First-principles data

InGa3As2Sb2 (space group Amm2), pressurized to 6 GPa by hybrid DFT (HSE06) => calculated electronic band gap 0.49 eV
TiPtCuAl (space group F-43m), constrained to the TiNiCuAl lattice by DFT (r2SCAN) => calculated electronic band gap 0.00 eV